DFT results

AgAl in Pmma by HSEsol+SOC → calculated energy gap 0.0 eV